Calculated properties

- (011)-oriented Pr3Cu4Si4 surface (Immm): r2SCAN surface energy γ 1.33 J m⁻²
- (112)-oriented NbPd6Ag surface (P4/mmm): r2SCAN surface energy γ 1.63 J m⁻²
- K2CuTaO4 (P4/mmm), (100) surface: r2SCAN surface energy γ 0.66 J m⁻²
- (331)-oriented ordered Mg0.75Zn0.25S surface (P-43m): r2SCAN surface energy γ 0.82 J m⁻²